Simulation summary

(110) AuAlS2 surface in P2/c, no. 13, 9.4 Å film by PET-OMAD-S (machine-learned potential) → surface energy σ 0.68 J/m2
1T-VSe2 in P-3m1, S substituting for Se, 1 in 18 by r²SCAN+D3(BJ) → length of lattice vector a 3.405 angstrom, average bond length at the dopant site (3 nearest neighbors) 2.329 angstrom
SnGe3Te4 in Pm, no. 6, neutral H_i defect, 32-atom cell by r²SCAN+rVV10 → displacement d_max of the most displaced host atom 0.668 angstrom
InGaAl6As6BiSb in Cm, no. 8 by DFT (LDA) (remark: doubtful: it includes the strain energy of another functional's geometry) → ΔEf -0.26 eV/atom
(100) FeCuAl surface in P4/nmm, no. 129, 4.4 Å film by DFT-PBEsol → net magnetic moment μ 0.83 μB/atom
Sc3BiTe2, (001) slab, about 12 Å thick (on the ordered crystal's own axes), with Se for the outermost Te by mBEEF → workfunction 3.12 eV
(110) Pb2CdSnTe4 surface in P4mm, no. 99, 12.6 Å film by hybrid DFT (HSE06) → VBM depth below vacuum 4.45 eV
PtCu2Al in C2/m, no. 12, neutral Cu_Al defect, 36-atom cell, from the pure elements by DFT (LDA) (remark: doubtful: it includes the strain energy of another functional's geometry) → ΔEf 1.22 eV
NaAg2TlSe2 in P-3m1, (11-20) surface, 8.9 Å film by MS1 → VBM depth below vacuum 4.46 eV
ScPtPd2 in P4/mmm, no. 123, neutral V_Pd defect, 32-atom cell, from the pure elements by SevenNet-0 (machine-learned potential) → ΔEf 1.56 eV
GaPO2S2 in P1, no. 1, As_P defect, 1 in 6 by MACE-MPA-0 (machine-learned potential) → substitutional energy 2.30 eV
Y4Ni2AlGa in P4/mmm by PBEsol+DMFT → largest local d moment surviving at long times in the paramagnet 0.113 μ_B, largest instantaneous d-shell moment m_inst 1.025 μ_B, QP mass enhancement 1.154